Formula, Symmetry, Case, Method, Remark, Result
the gas-phase dissociative ionization e⁻ + PH2(tBu) → PH2⁺ + tBu + 2 e⁻, -, -, PBE0-D3(BJ)//ωB97X-D3(BJ), not checked against measurements, thermochemical threshold Eth(0 K) 12.60 eV
amorphous TiO2 with 4.1 OH per nm², -, "reaction O-H* + TiCl4 → O-TiCl3* + HCl at a full inhibitor layer of bis(dimethylamino)dimethylsilane (bound by SiMe2(NMe2)2 + H* → SiC4H12N* + C2H7N; 2.0 per nm²), less one molecule per cell,, 1.46 nm² cell, gas at 10 Pa", transition-state theory on rev-vdW-DF2//r2SCAN+rVV10, not checked against measurements; one patch of a glass that a learned potential made; with estimated vibrations, "log10 of the net rate per site in s⁻¹ at 150 °C, ignoring competing reactions 3.7; log10 of the net rate per site in s⁻¹ at 250 °C, ignoring competing reactions 3.1; log10 of the net rate per site in s⁻¹ at 350 °C, ignoring competing reactions 2.6"
"ZrF4 (β polymorph), (-111) surface", -, "reaction Zr* + PMe3(g) → Zr(PMe3)* at a top Zr atom (originally bonded to 6 F), surface unit cell of 1.80 nm²", ωB97M-V//r2SCAN+rVV10, not checked against measurements; a state may be metastable, ΔE_uptake of the ligand -1.15 eV
Al(CH3)2Cl(a) → Al(CH3)2(a) + Cl(a) on CoAl(110)-Al/Co, -, -, RPBE//rev-vdW-DF2, it probably has a faster way to split; no saddle was found on the path, "top of the proposed energy profile, referenced to the adsorbed reactant 0.00 eV; maximum energy along the proposed reaction path, relative to the gas-phase reactant -0.54 eV"
tetragonal NbAl3, No. 139, "point defect O_i, in equilibrium with O2 at 1 bar, compound phases excluded", PBEsol on rescaled r2SCAN geometries, "not checked against measurements; beyond the dilute limit, so only a formal value", base-10 logarithm of the solid solubility of oxygen at 100 °C in atoms per matrix atom 17.5; base-10 logarithm of the solid solubility of oxygen at 400 °C in atoms per matrix atom 7.6; base-10 logarithm of the solid solubility of oxygen at 800 °C in atoms per matrix atom 3.2
random zinc-blende Ga0.75In0.25Sb alloy, -, -, DFT-r2SCAN, -, cell length a 6.239 angstrom; mean first-neighbor Ga-Sb distance 2.668 angstrom; mean first-neighbor In-Sb distance 2.808 angstrom
tetragonal ZrO2 in P42/nmc with V at 12.5% of the cation sites and cation vacancies at 3.12% of the cation sites for charge neutrality, -, "fully relaxed, single Zr27V4O64 SQS", r2SCAN+rVV10, "not checked against measurements; the tetragonal cell is distorted, and is tetragonal only on average", "VRH bulk modulus 176 GPa; Hill shear modulus, GH 52 GPa"
reaction W(C6H6)(CO)2(g) + e⁻ → W(C6H6)(CO)⁻(g) + CO⁺(g) + e⁻, -, -, PBE0-D3(BJ)//ωB97X-D3(BJ), not checked against measurements; a ground state's spin is unsure, thermochemical threshold Eth(0 K) 15.60 eV